At the r2SCAN+rVV10 level, MgCp2 adsorbed on Si(111), with one H on each top Si atom (coverage 0.87 per nm², intact) shows a min. nonbonded d(Mg···H), Mg in adsorbate, H in surface of 3.25 Å.